Simulation summary

Within PET-OMAD-S (machine-learned potential), RbCdSb (space group P4/nmm) is found to have a Voigt–Reuss–Hill shear modulus of 11.43 GPa, a Young's modulus (Voigt–Reuss–Hill average) of 28.90 GPa, an elastic constant C11 of 42.39 GPa, an elastic constant C12 of 9.79 GPa, an elastic constant C13 of 12.89 GPa and an elastic constant C33 of 29.44 GPa.